First-principles data

rev-vdW-DF2 predicts that the reaction Ru(Me-amd)2(CO)2* → Ru(CH3NC(CH3)NCH2)(Me-amd)(CO)2* + H* on Ru(0001) precovered with 5.0 O per nm² (1.59 nm² cell, Me-amd: N,N'-dimethylacetamidinate) has a carbon-hydrogen distance in the activated complex (bond being broken) of 1.52 Å, a transition-state imaginary-mode wavenumber with immobile slab atoms, sign dropped of 969 cm^-1, a q_Bader(ads) at the TS of -0.75 e and a zero-point energy contribution to the forward activation barrier of -0.15 eV.
rev-vdW-DF2 predicts that the reaction CH2C(C)C* → CHC(C)C* + H* on Ni(111) has a carbon-hydrogen distance in the activated complex (bond being broken) of 1.80 Å, a transition-state imaginary-mode wavenumber with immobile slab atoms, sign dropped of 822 cm^-1, a q_Bader(ads) at the TS of -1.08 e and a zero-point energy contribution to the forward activation barrier of -0.17 eV.
rev-vdW-DF2 predicts that the reaction Co(EtCp)* + O* → Co(cyclo[C(CHCH3)CHCHCHCH])* + OH* on Co(0001) has a carbon-hydrogen distance in the activated complex (bond being broken) of 1.51 Å, a H–O distance in the transition state, forming bond of 1.11 Å, a transition-state imaginary-mode wavenumber with immobile slab atoms, sign dropped of 701 cm^-1, a q_Bader(ads) at the TS of -0.61 e and a zero-point energy contribution to the forward activation barrier of -0.16 eV.
rev-vdW-DF2 predicts that the reaction CH3C(O)CHCCH2* + O* → CH3C(O)CHCCH* + OH* on Mo(321) has a carbon-hydrogen distance in the activated complex (bond being broken) of 1.49 Å, a H–O distance in the transition state, forming bond of 1.27 Å, a transition-state imaginary-mode wavenumber with immobile slab atoms, sign dropped of 1461 cm^-1, a q_Bader(ads) at the TS of -2.46 e and a zero-point energy contribution to the forward activation barrier of -0.11 eV.
rev-vdW-DF2 gives the reaction Ir(cod)(Cp)* + O* → Ir(cyclo[CCHCHCHCH])(cod)* + OH* on Ir(211) (cod: 1,5-cyclooctadiene) a carbon-hydrogen distance in the activated complex (bond being broken) of 1.43 Å, a H–O distance in the transition state, forming bond of 1.37 Å, a transition-state imaginary-mode wavenumber with immobile slab atoms, sign dropped of 1559 cm^-1, a q_Bader(ads) at the TS of -0.58 e and a zero-point energy contribution to the forward activation barrier of -0.21 eV.
rev-vdW-DF2 gives the reaction Rh(acac)(cod)* + O* → Rh(CH3C(O)CHC(CH2)O)(cod)* + OH* on Rh(211) (acac: acetylacetonate, cod: 1,5-cyclooctadiene) a carbon-hydrogen distance in the activated complex (bond being broken) of 1.41 Å, a H–O distance in the transition state, forming bond of 1.26 Å, a transition-state imaginary-mode wavenumber with immobile slab atoms, sign dropped of 1578 cm^-1, a q_Bader(ads) at the TS of -0.87 e and a zero-point energy contribution to the forward activation barrier of -0.14 eV.
rev-vdW-DF2 gives the reaction CH2CHCC* → CHCHCC* + H* on Al/Ir-terminated IrAl(110) a carbon-hydrogen distance in the activated complex (bond being broken) of 1.44 Å, a transition-state imaginary-mode wavenumber with immobile slab atoms, sign dropped of 715 cm^-1, a q_Bader(ads) at the TS of -1.06 e and a zero-point energy contribution to the forward activation barrier of -0.13 eV.
rev-vdW-DF2 gives CH2NC* ⟶ CHNC* + H* at the Si-terminated (011) facet of IrSi (lattice constants b < a < c) a carbon-hydrogen distance in the activated complex (bond being broken) of 1.54 Å, a transition-state imaginary-mode wavenumber with immobile slab atoms, sign dropped of 777 cm^-1, a q_Bader(ads) at the TS of -0.88 e and a zero-point energy contribution to the forward activation barrier of -0.17 eV.
rev-vdW-DF2 predicts that the bond-breaking step that turns adsorbed Sc(C2H5)I2 into adsorbed Sc(C2H4)I2 plus hydrogen adatom on Al/Sc-terminated Al3Sc(111) (remark: the barrier may be too low, as DFT didn't follow the whole path) has a carbon-hydrogen distance in the activated complex (bond being broken) of 1.66 Å, a transition-state imaginary-mode wavenumber with immobile slab atoms, sign dropped of 790 cm^-1, a q_Bader(ads) at the TS of -0.56 e and a zero-point energy contribution to the forward activation barrier of -0.15 eV.
rev-vdW-DF2 predicts that CH2OH* dissociation to CHOH* + H* over ε-TaN(10-11) with N termination has a carbon-hydrogen distance in the activated complex (bond being broken) of 1.52 Å, a transition-state imaginary-mode wavenumber with immobile slab atoms, sign dropped of 976 cm^-1, a q_Bader(ads) at the TS of -0.80 e and a zero-point energy contribution to the forward activation barrier of -0.14 eV.
rev-vdW-DF2 predicts that the surface reaction CH3CCH(a) → CH2CCH(a) + H(a) on the Si termination of hexagonal MoSi2(10-11) has a carbon-hydrogen distance in the activated complex (bond being broken) of 1.53 Å, a transition-state imaginary-mode wavenumber with immobile slab atoms, sign dropped of 710 cm^-1, a q_Bader(ads) at the TS of -1.86 e and a zero-point energy contribution to the forward activation barrier of -0.16 eV.
rev-vdW-DF2 gives the reaction cyclo[CH2CH2CH2CH2CH2CH2]* → cyclo[CH2CH2CH2CH2CH2CH]* + H* on Si-terminated TiSi(210) (axes b < c < a) a carbon-hydrogen distance in the activated complex (bond being broken) of 1.81 Å, a transition-state imaginary-mode wavenumber with immobile slab atoms, sign dropped of 830 cm^-1, a q_Bader(ads) at the TS of -0.55 e and a zero-point energy contribution to the forward activation barrier of -0.21 eV.
rev-vdW-DF2 predicts that the reaction CH3NH2* → CH2NH2* + H* on Co/Si-terminated CoSi(100) has a carbon-hydrogen distance in the activated complex (bond being broken) of 1.54 Å, a transition-state imaginary-mode wavenumber with immobile slab atoms, sign dropped of 840 cm^-1, a q_Bader(ads) at the TS of -0.25 e and a zero-point energy contribution to the forward activation barrier of -0.16 eV.
rev-vdW-DF2 predicts that the surface step CH3C(O)NCH* + O* → CH3C(O)NC* + OH* on the (111) face of copper has a carbon-hydrogen distance in the activated complex (bond being broken) of 1.36 Å, a H–O distance in the transition state, forming bond of 1.25 Å, a transition-state imaginary-mode wavenumber with immobile slab atoms, sign dropped of 1395 cm^-1, a q_Bader(ads) at the TS of -1.06 e and a zero-point energy contribution to the forward activation barrier of -0.15 eV.
rev-vdW-DF2 gives the reaction CH3CH* → CH2CH* + H* on Si-terminated ZrSi2(021) (axes c < a < b) a carbon-hydrogen distance in the activated complex (bond being broken) of 1.63 Å, a transition-state imaginary-mode wavenumber with immobile slab atoms, sign dropped of 668 cm^-1, a q_Bader(ads) at the TS of -1.26 e and a zero-point energy contribution to the forward activation barrier of -0.14 eV.
rev-vdW-DF2 gives the decomposition of CHOH* into COH* and H* over Ni/Si-terminated NiSi(010) (lattice constants ordered b < a < c) a carbon-hydrogen distance in the activated complex (bond being broken) of 1.74 Å, a transition-state imaginary-mode wavenumber with immobile slab atoms, sign dropped of 886 cm^-1, a q_Bader(ads) at the TS of -1.35 e and a zero-point energy contribution to the forward activation barrier of -0.16 eV.